DFT results

Mo2Mn3Si (P63/mmc) by DFT (PBEsol) (remark: the magnetic order is undecided) -> net magnetization 0.61 Bohr magnetons per atom
ScAg2Sn (Cmcm) by DFT (r2SCAN) -> net magnetization 0.00 Bohr magnetons per atom
BaB2C4 (Cmcm) by r2SCAN+rVV10 -> net magnetization 0.00 Bohr magnetons per atom
Cu11O8(AsO4)2 (P-1) by r2SCANh -> net magnetization 0.03 Bohr magnetons per atom
Sr2MgO2(SO4) (P-1) by DFT (r2SCAN) -> net magnetization 0.00 Bohr magnetons per atom
ZrTi2NbVN5 (R3m) by DFT (r2SCAN) -> net magnetization 0.00 Bohr magnetons per atom
ordered Ge0.5Si0.5Se2 (Pc) by r2SCAN+rVV10 -> net magnetization 0.00 Bohr magnetons per atom
CuHfVO5 (Cmc21) by DFT (r2SCAN) -> net magnetization 0.00 Bohr magnetons per atom